First-principles data

According to BEEF-vdW against the same mixture relaxed again, PrNiHg (Cmcm) (compare: mixture) has an E(compound) − E(competing-phase mixture) in BEEF-vdW of -27 meV per atom.

At the BEEF-vdW against the same mixture relaxed again level, Al4SiC4 (Pnma, #62) (compare: mixture) shows an E(compound) − E(competing-phase mixture) in BEEF-vdW of 32 meV per atom.